Calculated properties

Sn2In4Ba3 (space group No. 12)
functional: r²SCAN
density of electronic states at εF: 0.34 per eV per atom

PdIrLa2As2O2 (space group No. 115)
functional: r²SCAN
density of electronic states at εF: 0.44 per eV per atom